Calculated properties

LaAg(SeO$_{4}$)$_{2}$ (P$\bar{1}$); r2SCAN; gap slope with pressure -24.2 meV/GPa; computed gap slope with log volume 1.25 eV; computed least direct gap slope with log volume 1.85 eV; hydrostatic bulk modulus 51.7 GPa
K$_{2}$Pb$_{2}$Ge$_{2}$O$_{7}$ (P$\bar{3}$); r2SCAN; gap slope with pressure -53.3 meV/GPa; computed gap slope with log volume 2.21 eV; computed least direct gap slope with log volume 0.80 eV; hydrostatic bulk modulus 41.4 GPa
Hf3TiSe8 (R-3m); r²SCAN+rVV10; gap slope with pressure -96.2 meV/GPa; computed gap slope with log volume 2.64 eV; computed least direct gap slope with log volume 2.64 eV; hydrostatic bulk modulus 27.4 GPa
MgCdO$_{2}$ (R$\bar{3}$m); r2SCAN; gap slope with pressure 28.3 meV/GPa; computed gap slope with log volume -4.36 eV; computed least direct gap slope with log volume -5.49 eV; hydrostatic bulk modulus 154 GPa
La$_{4}$N$_{2}$Te$_{2}$S (C2/m); r²SCAN+rVV10; gap slope with pressure -43.9 meV/GPa; computed gap slope with log volume 2.51 eV; computed least direct gap slope with log volume 2.51 eV; hydrostatic bulk modulus 57.2 GPa
Co3Nb(PO4)4 (Pm); r²SCAN+U; gap slope with pressure -15.3 meV/GPa; computed gap slope with log volume 0.80 eV; computed least direct gap slope with log volume 0.72 eV; log moment slope with log volume 0.01; hydrostatic bulk modulus 52.1 GPa
CaSn$_{3}$Te$_{4}$ (Cmmm); r²SCAN+rVV10; gap slope with pressure -63.7 meV/GPa; computed gap slope with log volume 2.88 eV; computed least direct gap slope with log volume 2.65 eV; hydrostatic bulk modulus 45.2 GPa
Mg$_{6}$ZrO$_{8}$ (Fm$\bar{3}$m); r2SCAN; gap slope with pressure 62.5 meV/GPa; computed gap slope with log volume -8.53 eV; computed least direct gap slope with log volume -8.67 eV; hydrostatic bulk modulus 137 GPa
TiMnIrGe (F$\bar{4}$3m); r2SCAN; gap slope with pressure -5.4 meV/GPa; computed gap slope with log volume 1.30 eV; computed least direct gap slope with log volume -0.97 eV; hydrostatic bulk modulus 239 GPa
Ca$_{3}$P$_{2}$ (Ia$\bar{3}$); r²SCAN+rVV10; gap slope with pressure 4.0 meV/GPa; computed gap slope with log volume -0.17 eV; computed least direct gap slope with log volume -0.33 eV; hydrostatic bulk modulus 43.5 GPa
C$_{5}$H$_{15}$Cl$_{2}$NPW (P$\bar{1}$); r²SCAN+rVV10; gap slope with pressure -2.8 meV/GPa; computed gap slope with log volume 0.03 eV; computed least direct gap slope with log volume -0.11 eV; hydrostatic bulk modulus 11.5 GPa
Ba$_{2}$Ag$_{2}$CuZnF$_{14}$ (C2/c); r2SCAN; gap slope with pressure -7.4 meV/GPa; computed gap slope with log volume 0.46 eV; computed least direct gap slope with log volume 0.46 eV; log moment slope with log volume 0.04; hydrostatic bulk modulus 61.6 GPa
CaRhIrP2 (P3221); r2SCAN; gap slope with pressure 6.7 meV/GPa; computed gap slope with log volume -0.96 eV; computed least direct gap slope with log volume -1.29 eV; hydrostatic bulk modulus 142 GPa
Ca$_{3}$LaSb$_{3}$ (P2$_{1}$3); r²SCAN+rVV10; gap slope with pressure -23.5 meV/GPa; computed gap slope with log volume 1.09 eV; computed least direct gap slope with log volume 1.44 eV; hydrostatic bulk modulus 46.3 GPa
CrN$_{6}$H$_{18}$I$_{7}$ (C2/m); r²SCAN+U+rVV10; gap slope with pressure -66.0 meV/GPa; computed gap slope with log volume 1.01 eV; computed least direct gap slope with log volume 1.02 eV; log moment slope with log volume 0.03; hydrostatic bulk modulus 15.2 GPa
Ta$_{2}$TeO$_{8}$ (C2/m); r2SCAN; gap slope with pressure 53.0 meV/GPa; computed gap slope with log volume -0.94 eV; computed least direct gap slope with log volume 0.78 eV; hydrostatic bulk modulus 17.7 GPa
FeGa3 (P42/mnm); r2SCAN; gap slope with pressure -14.0 meV/GPa; computed gap slope with log volume 1.64 eV; computed least direct gap slope with log volume 0.58 eV; hydrostatic bulk modulus 117 GPa
CsLiF$_{2}$ (C2/c); r2SCAN; gap slope with pressure 189 meV/GPa; computed gap slope with log volume -6.02 eV; computed least direct gap slope with log volume -6.20 eV; hydrostatic bulk modulus 31.8 GPa
CaP$_{4}$ (P2$_{1}$/c); r2SCAN; gap slope with pressure -43.4 meV/GPa; computed gap slope with log volume 2.25 eV; computed least direct gap slope with log volume 1.30 eV; hydrostatic bulk modulus 51.8 GPa
C$_{7}$H$_{6}$NNaO$_{3}$S$_{2}$ (P2$_{1}$2$_{1}$2$_{1}$); r²SCAN+rVV10; gap slope with pressure -80.6 meV/GPa; computed gap slope with log volume 1.14 eV; computed least direct gap slope with log volume 1.14 eV; hydrostatic bulk modulus 14.2 GPa
C$_{16}$H$_{12}$ (P2$_{1}$/c); r²SCAN+rVV10; gap slope with pressure -74.0 meV/GPa; computed gap slope with log volume 0.86 eV; computed least direct gap slope with log volume 0.51 eV; hydrostatic bulk modulus 11.6 GPa
Zn$_{2}$NiIrO$_{6}$ (P2$_{1}$/c); r²SCAN+U; gap slope with pressure -7.1 meV/GPa; computed gap slope with log volume 1.26 eV; computed least direct gap slope with log volume 0.71 eV; log moment slope with log volume 0.47; hydrostatic bulk modulus 178 GPa
CsLa2AgS4 (Cmcm); r²SCAN+rVV10; gap slope with pressure -28.7 meV/GPa; computed gap slope with log volume 1.41 eV; computed least direct gap slope with log volume 1.34 eV; hydrostatic bulk modulus 49.2 GPa
RuOsP$_{4}$ (P2/m); r2SCAN; gap slope with pressure 1.4 meV/GPa; computed gap slope with log volume -0.29 eV; computed least direct gap slope with log volume -1.55 eV; hydrostatic bulk modulus 208 GPa